We ran r2SCAN-D4//ωB97X-D3(BJ) on the gas-phase dissociative electron attachment e⁻ + SnMe(NMe2)2 → Sn(NMe2)2⁻ + CH3 (remark: not checked against measurements) and found that its thermochemical threshold energy at 0 K is 0.37 eV.

We ran r2SCAN-D4//ωB97X-D3(BJ) on the electron-induced heterolytic cleavage W(O)H → WH⁺ + O⁻ in the gas phase (remark: not checked against measurements) and found that its thermochemical threshold energy at 0 K is 13.94 eV.

When the gas-phase dissociative electron attachment e⁻ + Si(tBu)F3 → Si(tBu)F2⁻ + F is calculated with PBE0-D3(BJ)//ωB97X-D3(BJ) (remark: not checked against measurements), the thermochemical threshold energy at 0 K is 5.14 eV.

When the Al⁻ + S channel of DEA to gaseous AlS is calculated with ωB97M-V//ωB97X-D3(BJ) (remark: not checked against measurements), the thermochemical threshold energy at 0 K is 3.84 eV.

We ran ωB97M-V//ωB97X-D3(BJ) on the Ir⁺ + PH3 + 2e⁻ product channel in the electron ionization of gas-phase Ir(PH3) (remark: not checked against measurements; a ground state's spin is unsure) and found that its thermochemical threshold energy at 0 K is 10.81 eV.

We ran ωB97M-V//ωB97X-D3(BJ) on the gas-phase dissociative ionization e⁻ + AlCl3(NCMe) → AlCl2(NCMe)⁺ + Cl + 2 e⁻ (NCMe: acetonitrile) (remark: not checked against measurements) and found that its thermochemical threshold energy at 0 K is 10.98 eV.

When the gas-phase dissociative electron attachment e⁻ + ZrCpBr2 → ZrCpBr⁻ + Br is calculated with r2SCAN-D4//ωB97X-D3(BJ) (remark: not checked against measurements; a ground state's spin is unsure), the thermochemical threshold energy at 0 K is 3.51 eV.

When the ion-pair process e⁻ + Ir(CO)(PF3) → [Ir(PF3)]⁻ + [CO]⁺ + e⁻ (gas phase) is calculated with CCSD(T)//ωB97X-D3(BJ) (remark: not checked against measurements; includes a large, rough spin-orbit shift; a ground state's spin is unsure), the thermochemical threshold energy at 0 K is 14.44 eV.

We ran r2SCAN-D4//ωB97X-D3(BJ) on the gas-phase ion-pair formation e⁻ + GaMe2(O2CH) → GaMe2⁺ + O2CH⁻ + e⁻ (remark: not checked against measurements) and found that its thermochemical threshold energy at 0 K is 7.58 eV.

When the electron-induced heterolytic cleavage RuClBr → RuBr⁺ + Cl⁻ in the gas phase is calculated with CCSD(T)//ωB97X-D3(BJ) (remark: not checked against measurements), the thermochemical threshold energy at 0 K is 8.48 eV.

When the gas-phase dissociative electron attachment e⁻ + SnH(NH2)2 → SnH(NH2) + NH2⁻ is calculated with ωB97M-V//ωB97X-D3(BJ) (remark: not checked against measurements), the thermochemical threshold energy at 0 K is 0.90 eV.

We ran ωB97M-V//ωB97X-D3(BJ) on the gas-phase dissociative ionization e⁻ + TiOF → TiF + O⁺ + 2 e⁻ (remark: not checked against measurements) and found that its thermochemical threshold energy at 0 K is 20.49 eV.

We ran B2GP-PLYP-D3(BJ)//ωB97X-D3(BJ) on the gas-phase dissociative ionization e⁻ + Ti(MeCp)I3 → Ti(MeCp)I2⁺ + I + 2 e⁻ (remark: not checked against measurements) and found that its thermochemical threshold energy at 0 K is 9.75 eV.

When the Ni⁻ + O channel of DEA to gaseous NiO is calculated with PBE0-D3(BJ)//ωB97X-D3(BJ) (remark: not checked against measurements; the double hybrid and the other functionals disagree), the thermochemical threshold energy at 0 K is 2.57 eV.

We ran ωB97M-V//ωB97X-D3(BJ) on the gas-phase dissociative ionization e⁻ + SnH3(SMe) → SnH2(SMe) + H⁺ + 2 e⁻ (remark: not checked against measurements) and found that its thermochemical threshold energy at 0 K is 16.54 eV.

We ran B2GP-PLYP-D3(BJ)//ωB97X-D3(BJ) on the gas-phase dissociative ionization e⁻ + Hdmamp → CH3C(CH2)(CH3)OH⁺ (rearranged) + NMe2 + 2 e⁻ (parent molecule: 1-dimethylamino-2-methyl-2-propanol) (remark: this method's mean absolute error is over its lab check's limit) and found that its thermochemical threshold energy at 0 K is 9.12 eV.